Simulation summary

| compound | space group | case | functional | remark | energy of substitution [eV] |
|---|---|---|---|---|---|
| triclinic WMoTeSe3 | P1 | substitutional arsenic impurity at the selenium site (As_Se) (site 3 of 6), 1/12 substitution | rVV10 | - | 1.30 |
| rhombohedral GaAlPAs | R3m | substitutional germanium impurity at the aluminum site (Ge_Al), 1/7 substitution | MACE-MPA-0 (machine-learned potential) | - | 1.08 |
| tetragonal LaCu2Ge2 | I4/mmm | substitutional gold impurity at the copper site (Au_Cu), 1/10 substitution | r2SCAN | - | -0.08 |
| trigonal GeSi2C2Sn | P3m1 | substitutional gallium impurity at the germanium site (Ga_Ge), 1/4 substitution | TPSS | doubtful: it includes the strain energy of another functional's geometry | -0.14 |
| trigonal La2O2Se | P-3m1 | substitutional arsenic impurity at the selenium site (As_Se), 1/6 substitution | WC | doubtful: it includes the strain energy of another functional's geometry | 2.97 |
| sinoite (Si2N2O) | - | substitutional gallium impurity at the silicon site (Ga_Si), 1/12 substitution | PBEsol | - | 4.21 |
| trigonal Al4Se3S | P3m1 | substitutional lead impurity at the aluminum site (Pb_Al) (site 2 of 4), (0001)-oriented, in-plane biaxial strain of +3%, 1 of 16 sites doped | r²SCAN+D3(BJ) | doubtful: it includes the strain energy of another functional's geometry | 2.10 |
| monoclinic Mg2ZnO3 | P2/m | substitutional gold impurity at the zinc site (Au_Zn), 1/8 substitution | r2SCAN | - | 5.34 |
| cubic Si7Ge | P-43m | substitutional antimony impurity at the germanium site (Sb_Ge), 1/4 substitution | PBEsol | - | 0.90 |
| tetragonal BaSrTi2O6 | I4mm | substitutional vanadium impurity at the titanium site, 1/6 substitution | PBEsol | - | 2.25 |
| rhombohedral Ga5AlAs6 | R3 | substitutional silicon impurity at the arsenic site (Si_As) (site 3 of 4), 1/12 substitution | PBEsol | doubtful: it includes the strain energy of another functional's geometry | 1.49 |
| orthorhombic Hf3AlN | Cmcm | substitutional chlorine impurity at the nitrogen site (Cl_N), 1/6 substitution | PBE | doubtful: it includes the strain energy of another functional's geometry | 3.42 |